{"compound": "AgSnP", "space_group": "R3m", "method": "HSE06", "remark": "without LO-TO splitting", "highest phonon wavenumber at q = 0 (without LO–TO splitting) [cm-1]": 381}